According to GGA-PBE, Ca6 Cl6 P1 Sb1 (P4/mmm, tetragonal) has an energy of formation of -2.0 eV per atom.
According to GGA-PBE, W3VGeSi7 (I4mm) has a volume of 14 Å³ per atom.